| Formula | Case | Theory | Remark | Al 2p3/2 CLS relative to the substrate component [eV] |
|---|---|---|---|---|
| hydroxylated α-Al2O3(0001) (15.3 bridging OH/nm²) | surface Al atom (bonded to 5 O; 1.4 Å below the adsorbate-free surface's top heavy atom) beside the adsorbed product of the step O-H* + MoCl5 → O-MoCl4* + HCl, adsorbate coverage of 0.73 per nm² | PBEsol ΔSCF on r²SCAN+rVV10 geometries | its lab check passed, but had no case like this; the product may have lower forms | 0.35 |